According to r²SCAN+rVV10, a surface Al atom (bonded to F and 3 N; 1.7 Å below the adsorbate-free surface's top heavy atom; one of 3 alike) beside reacted AlCl3 (split into AlCl2 (on Al and F) and Cl (on Al)) on AlN(0001) with 3/4 ML of F (1 ML = one per top-layer Al atom) (1.00 nm⁻² coverage) (remark: the slab has an unscreened polarization field; other products may be lower) has an aluminum–fluorine bond length of 1.65 Å, a smallest bond length d(Al–N) of 1.90 Å and a longest Al–N bond length of 1.93 Å.

According to r²SCAN+rVV10, a surface Al atom (bonded to F and 4 O, and to Cl of the adsorbate; 1.7 Å below the adsorbate-free surface's top heavy atom) beside intact adsorbed AlCl3 on F-terminated amorphous Al₂O₃ (7.2 F nm⁻²) (0.90 nm⁻² coverage) (remark: one small patch, and a learned potential made the glass; the surface is metastable, as it has a lower form; a bond of the surface opens) has an aluminum–fluorine bond length of 1.81 Å, a smallest bond length d(Al–O) of 1.83 Å, a longest Al–O bond length of 2.18 Å and a d(Al–Cl_ads) of 2.36 Å.